Calculated properties

| Formula | Symmetry | Theory | Heat of formation [eV/atom] |
|---|---|---|---|
| (S8)3(AsI3) | R3m, #160 | r2SCAN | -0.03 |